First-principles data

rhombohedral Cs3Rb2CuSb2 (R-3m, #166) by r²SCAN+D3(BJ)-ATM -> volume 41.2 Å³/atom